reactant-side complex (gas-phase ligand exchange, TaHI₄ + AlH₃ → TaH₂I₃ + AlH₂I), singlet; ωB97X-D3(BJ); Al-I distance (bond that the reaction forms): 3.49 Å; Al-I Mayer bond order (bond that the reaction forms): 0.00